Computed values

[HSE06 ΔSCF on r²SCAN+rVV10 geometries] bare Si(100), with buckled dimers (p(2×2)), surface Si atom (bonded to 3 Si, and to I of the adsorbate; 0.5 Å below the adsorbate-free surface's top heavy atom) beside intact adsorbed SiH2I2, coverage 0.85 per nm² (remark: its lab check passed, but had no case like this; at best metastable, as a reacted form is lower): BE(Si 2p3/2) relative to E_vac of the surface prior to adsorption (single-line experimental calibration) = 105.00 eV, Si 2p3/2 chemical shift referenced to the substrate's own Si 2p3/2 line = 0.71 eV